Computed values

Crystal  Space group  Case  Theory  Remark  Distance from the Cl atom to its nearest neighbour, O (charge +5) [Å]
rutile TiO2  P42/mnm  Cl_i  r2SCAN  the guest may have taken a host atom's site  1.49